Calculated properties

amorphous In-Ga-Zn oxide (In:Ga:Zn = 1:1:4), O atom (neighbours Ga at 1.82 Å (which has 4 O), Zn at 1.90 Å (3 O), Zn at 1.95 Å (4 O); 3.13 Å from the defect) at an O vacancy (charge 0; the missing O was bonded to 3 Zn; nearest metals Zn at 1.6 Å, Zn at 1.7 Å, Zn at 2.1 Å, Zn at 3.0 Å and Zn at 3.0 Å) by r2SCAN with half a core hole (remark: such values missed their lab check; a learned potential made the glass) → O K-edge absorption onset shift relative to the same atom without the defect -0.73 eV, O K-edge XAS centroid shift vs. the same atom in the defect-free structure 0.11 eV